compound  symmetry  case  theory  remark  result  expt.
ScHfTi2N4  No. 10  -  DFT (LDA)  doubtful: it includes the strain energy of another functional's geometry  energy of formation -2.22 eV/atom  -
ZrPd2P2  P-3m1  -  DFT-PBEsol  -  lowest optical phonon at the zone centre (negative if imaginary) 127.5 cm⁻¹; resistivity from phonons at 300 K (in the basal plane) 22.75 μΩ cm; resistivity from phonons at 300 K (along c) 18.50 μΩ cm; electron-phonon coupling constant λ 0.568; electrons' mean free path at 300 K 4.493 nm  -
AgBr3  R-3m  -  BEEF-vdW  -  lowest optical phonon at the zone centre (negative if imaginary) 43.55 cm⁻¹  -
NbAl4  R-3m  -  DFT-r2SCAN  -  density 3.992 g/cm³; mean distance to the nearest neighbour 2.781 Å; lattice constant a 2.947 Å; lattice constant c 33.33 Å; mean distance from the Nb site to its 12 nearest neighbours 2.888 Å  -
LiNbRhIn  No. 216  -  PET-OMat-S (machine-learned potential)  -  energy of formation -0.36 eV/atom  -
In4AlAs5  R3m  -  DFT-r2SCAN  -  hole mass (harmonic mean over directions) 0.081 m_e  -
ScTa5  P-62m  -  LAK  -  density of states within about 0.2 eV of the Fermi level 0.995 states/eV per atom  -
monoclinic yttrium oxide  -  under +2.25% shear between [100] and [010]  DFT-r2SCAN  -  lowest optical phonon at the zone centre (negative if imaginary) 91.71 cm⁻¹; mean electronic relative permittivity 4.036; long-wavelength refractive index (mean over directions) 2.009  unstrained Y2O3 (B, C2/m): refractive index 1.97 (at 589 nm); unstrained Y2O3 (Ia-3): electronic permittivity 3.72 (square of refractive index)
Rb2InBiBr5Cl  No. 1  -  DFT-PBEsol  -  volume 38.0 Å³/atom  -
YCuZnAl2  No. 107  -  DFT-PBEsol  -  elastic constant C33 141.9 GPa; elastic constant C44 62.10 GPa; Drude plasma energy (mean over directions) 5.688 eV; Drude plasma energy (in the basal plane) 5.762 eV; Drude plasma energy (along c) 5.538 eV; resistivity times mean free path, ρλ (mean over directions) 11.88 10⁻¹⁶ Ω m²  -
Sc2Ge  No. 194  -  SevenNet-l3i5 (machine-learned potential)  -  bulk modulus 75 GPa  -
InGaPSb  P3m1  +6.75% shear strain between [0001] and [1-100]  PBEsol+D3  without LO-TO splitting  top optical phonon 334 cm-1  -